Simulation summary

intermetallic PtPd2Ag6 [No. 12]; PBEsol; average DOS within approximately ±0.4 eV of the Fermi level: 0.330 states/eV per atom
intermetallic Ru3Co7Cu4 [No. 156]; OFR2; average DOS within approximately ±0.4 eV of the Fermi level: 0.897 states/eV per atom; spin polarisation near the Fermi level: -33.04 %; largest local magnetic moment (spin contribution): 1.717 Bohr magnetons
Ni3C [R-3c], F substituting for C, 1 in 8; r2SCAN (remark: doubtful: the average over energy may be far from the value at the Fermi level itself, and can even change the other way); average DOS within approximately ±0.4 eV of the Fermi level: 0.658 states/eV per atom
Ca2Pt2SiGe [No. 4]; rev-vdW-DF2; average DOS within approximately ±0.4 eV of the Fermi level: 0.305 states/eV per atom